DFT results

At the r2SCAN+rVV10 level, a surface O atom (bonded to 2 La, and to Hf of the adsorbate; 0.2 Å below the adsorbate-free surface's top heavy atom; one of 2 alike) beside the adsorbed product of the step O-H* + O-Hf(NEtMe)3* → (O)2Hf(NEtMe)2* + HNEtMe (earlier: Hf(NEtMe)4 binds at O-H and loses NEtMe as HNEtMe) on hydroxylated (0001) surface of hexagonal La2O3 with 10.0 OH groups per nm² (at a coverage of 0.83/nm²) (remark: one of several forms of this termination; the surface is metastable, as it has a lower form; the product may have lower forms) shows a shortest O-La bond distance of 2.45 Å, a longest O–La bond length of 2.47 Å and an O(surface)-Hf(adsorbate) bond distance of 1.96 Å.